Calculations on Ag2Zn4Al3 [C2/m] with r2SCAN meta-GGA yield an intraband plasma frequency of 6.61 eV, a square root of the mean-square Fermi velocity of 9.71 ×10⁵ m/s, a ρ_0λ product of 11.7 ×10⁻¹⁶ Ω m², a lowest plasma frequency ω_p of 6.09 eV, a ħω_p (max) of 7.30 eV and a product of resistivity and electron mean free path along the most favourable axis of 10.0 ×10⁻¹⁶ Ω m².
With r2SCAN meta-GGA, we obtain for Ca2LaAg2Sn2 [R-3m] an intraband plasma frequency of 2.32 eV, a square root of the mean-square Fermi velocity of 3.91 ×10⁵ m/s, a ρ_0λ product of 37.1 ×10⁻¹⁶ Ω m², a lowest plasma frequency ω_p of 2.15 eV, a ħω_p (max) of 2.63 eV and a product of resistivity and electron mean free path along the most favourable axis of 30.2 ×10⁻¹⁶ Ω m².
Calculations on Ba2Pd6ZnB [R-3m] with r2SCAN meta-GGA yield an intraband plasma frequency of 3.15 eV, a square root of the mean-square Fermi velocity of 4.81 ×10⁵ m/s, a ρ_0λ product of 25.0 ×10⁻¹⁶ Ω m², a lowest plasma frequency ω_p of 2.96 eV, a ħω_p (max) of 3.25 eV and a product of resistivity and electron mean free path along the most favourable axis of 24.5 ×10⁻¹⁶ Ω m².
Calculations on Ti2NbMo [C2/m] with r2SCAN meta-GGA yield an intraband plasma frequency of 4.53 eV, a square root of the mean-square Fermi velocity of 3.28 ×10⁵ m/s, a ρ_0λ product of 8.46 ×10⁻¹⁶ Ω m², a lowest plasma frequency ω_p of 3.31 eV, a ħω_p (max) of 5.08 eV and a product of resistivity and electron mean free path along the most favourable axis of 6.85 ×10⁻¹⁶ Ω m².
With r2SCAN meta-GGA, we obtain for Sc₄PdAl intermetallic [F4̄3m] an intraband plasma frequency of 1.16 eV, a square root of the mean-square Fermi velocity of 1.18 ×10⁵ m/s, a ρ_0λ product of 48.1 ×10⁻¹⁶ Ω m² and a spin polarization P of the electric current of 39 %.
With r2SCAN meta-GGA, we obtain for Mg₂Ag₃Ga₃ intermetallic [Pmmm] an intraband plasma frequency of 7.74 eV, a square root of the mean-square Fermi velocity of 11.5 ×10⁵ m/s, a ρ_0λ product of 9.86 ×10⁻¹⁶ Ω m², a lowest plasma frequency ω_p of 7.34 eV, a ħω_p (max) of 8.13 eV and a product of resistivity and electron mean free path along the most favourable axis of 9.09 ×10⁻¹⁶ Ω m².
With r2SCAN meta-GGA, we obtain for ScZn₂Al intermetallic [Cmcm] an intraband plasma frequency of 4.86 eV, a square root of the mean-square Fermi velocity of 6.21 ×10⁵ m/s, a ρ_0λ product of 14.0 ×10⁻¹⁶ Ω m², a lowest plasma frequency ω_p of 4.59 eV, a ħω_p (max) of 5.13 eV and a product of resistivity and electron mean free path along the most favourable axis of 12.9 ×10⁻¹⁶ Ω m².
With r2SCAN meta-GGA, we obtain for PdPt₃Al₄ intermetallic [R3] an intraband plasma frequency of 3.01 eV, a square root of the mean-square Fermi velocity of 5.36 ×10⁵ m/s, a ρ_0λ product of 31.2 ×10⁻¹⁶ Ω m², a lowest plasma frequency ω_p of 2.81 eV, a ħω_p (max) of 3.10 eV and a product of resistivity and electron mean free path along the most favourable axis of 29.4 ×10⁻¹⁶ Ω m².